Compound; Space group; System; Functional; Remark; Result
beta-Si3N4; P63/m; Pt on Si's site, net spin 1 μB at charge -3 and 0 μB at charge -4; DFT-r2SCAN; "an unsure charge correction; such values missed their lab check"; "relaxation energy in charge state -3, from the equilibrium geometry of charge state -4 1.01 eV; Huang–Rhys factor for lattice relaxation after the charge-state change -4 → -3, evaluated in charge state -3 39; ħω_eff, charge state q = -3, along the -3/-4 configuration coordinate 22 meV; relaxation energy in charge state -4, from the equilibrium geometry of charge state -3 1.10 eV; Huang–Rhys factor for lattice relaxation after the charge-state change -3 → -4, evaluated in charge state -4 39; ħω_eff, charge state q = -4, along the -3/-4 configuration coordinate 24 meV"
diamond cubic Si; Fd-3m; complex of a lattice vacancy and Cl in an interstitial position, spin-polarized, total moment 0 μB at charge state +1 and 1 μB at charge state 0; DFT-r2SCAN; "may be a broken-symmetry spin state; such values missed their lab check"; "relaxation energy in charge state +1, from the equilibrium geometry of charge state 0 0.11 eV; Huang–Rhys factor for lattice relaxation after the charge-state change 0 → +1, evaluated in charge state +1 7.6; ħω_eff, charge state q = +1, along the +1/0 configuration coordinate 15 meV; relaxation energy in charge state 0, from the equilibrium geometry of charge state +1 0.09 eV; Huang–Rhys factor for lattice relaxation after the charge-state change +1 → 0, evaluated in charge state 0 4.8; ħω_eff, charge state q = 0, along the +1/0 configuration coordinate 18 meV"
monoclinic HfO₂; P2₁/c; P dopant on an O site, on O bonded to 4 Hf at 2.20 Å on average, magnetization 0 μB per cell at charge +3 and 1 μB per cell at charge +2, not the lowest-energy form at charge +2; DFT-r2SCAN; "it has rearranged away from the named sites; one charge is never the lowest (negative U); such values missed their lab check"; "relaxation energy in charge state +3, from the equilibrium geometry of charge state +2 1.10 eV; Huang–Rhys factor for lattice relaxation after the charge-state change +2 → +3, evaluated in charge state +3 37; ħω_eff, charge state q = +3, along the +3/+2 configuration coordinate 25 meV; ħω_eff, charge state q = +2, along the +3/+2 configuration coordinate 25 meV"
4H-SiC; P6₃mc; vanadium dopant on a Si site, at a cubic (k) Si lattice site, total spin moment 0 μB in the +1 charge state and 1 μB in the 0 charge state; HISS; such values missed their lab check; "relaxation energy in charge state +1, from the equilibrium geometry of charge state 0 0.39 eV; Huang–Rhys factor for lattice relaxation after the charge-state change 0 → +1, evaluated in charge state +1 4.4; ħω_eff, charge state q = +1, along the +1/0 configuration coordinate 82 meV; relaxation energy in charge state 0, from the equilibrium geometry of charge state +1 0.40 eV; Huang–Rhys factor for lattice relaxation after the charge-state change +1 → 0, evaluated in charge state 0 4.6; ħω_eff, charge state q = 0, along the +1/0 configuration coordinate 81 meV"
wurtzite GaN; P6₃mc; Si dopant on a N site, M_tot = 1 μ_B at q = +2, M_tot = 2 μ_B at q = +1, metastable state at q = +1; HISS; "it has rearranged away from the named sites; one charge is never the lowest (negative U); the same atoms are lower as another defect; such values missed their lab check"; "relaxation energy in charge state +2, from the equilibrium geometry of charge state +1 0.78 eV; Huang–Rhys factor for lattice relaxation after the charge-state change +1 → +2, evaluated in charge state +2 33; ħω_eff, charge state q = +2, along the +2/+1 configuration coordinate 20 meV; relaxation energy in charge state +1, from the equilibrium geometry of charge state +2 0.99 eV; Huang–Rhys factor for lattice relaxation after the charge-state change +2 → +1, evaluated in charge state +1 37; ħω_eff, charge state q = +1, along the +2/+1 configuration coordinate 24 meV"
InGaZnO4; P2/m; Li on Zn's site next to a vacancy of O, with its cations ordered, on the O site with 3 In + 1 Zn neighbours at a mean 2.12 Å, net spin 1 μB at charge 0 and 0 μB at charge -1; DFT-r2SCAN; "one charge is never the lowest (negative U); one charge would lose its carrier to a band; such values missed their lab check"; "relaxation energy in charge state 0, from the equilibrium geometry of charge state -1 0.85 eV; Huang–Rhys factor for lattice relaxation after the charge-state change -1 → 0, evaluated in charge state 0 35; ħω_eff, charge state q = 0, along the 0/-1 configuration coordinate 19 meV; relaxation energy in charge state -1, from the equilibrium geometry of charge state 0 0.65 eV; Huang–Rhys factor for lattice relaxation after the charge-state change 0 → -1, evaluated in charge state -1 24; ħω_eff, charge state q = -1, along the 0/-1 configuration coordinate 19 meV"
alpha-quartz SiO2; P3221; Sn on Si's site next to a vacancy of O, net spin 0 μB at charge +2 and 1 μB at charge +1; DD-r2SCAN; "it has rearranged away from the named sites; one charge is never the lowest (negative U); an unsure charge correction; such values missed their lab check"; "relaxation energy in charge state +2, from the equilibrium geometry of charge state +1 2.24 eV; relaxation energy in charge state +1, from the equilibrium geometry of charge state +2 3.30 eV"